r²SCAN+U run on monoclinic U₄ThO₁₀ (space group No. 5) finished: effective DOS Nv (T = 300 K) = 2e+20 cm⁻³, valence-band separation Ev1 − Ev2 within the VBM spin channel = 0.02 eV, energy separation between the spin-up and spin-down valence-band maxima = 2.60 eV
r2SCAN run on monoclinic AlNi₂Sc₂ (space group No. 15) finished: elastic constant C44 = 34.9 GPa, elastic constant C55 = 49.5 GPa, elastic constant C66 = 52.5 GPa, elastic constant C15 = -12.3 GPa, elastic constant C25 = 7.5 GPa, elastic constant C35 = -4.2 GPa